AuCu3-type YIn3 in Pm-3m, neutral Y vacancy, 32-atom cell, In-rich by AM05 (remark: doubtful: it includes the strain energy of another functional's geometry) => formation enthalpy 0.63 eV